Simulation summary

Formula & Case & Method & r(O···C) of the scissile bond in the transition structure [Å] & Imaginary frequency of the transition state (magnitude, rigid slab) [1/cm] & Q$_{ads}$^TS (Bader, net) [e] & E$_{ZPE}$(TS) − E$_{ZPE}$(IS) [eV] \\
\hline
loss of one O atom from adsorbed HCOOH to the Mo(110) surface, leaving CHOH* and O*, at an iodine precoverage of 5.3 atoms per nm² & A = 1.12 nm² & rev-vdW-DF2 & 1.73 & 213 & -0.98 & -0.03 \\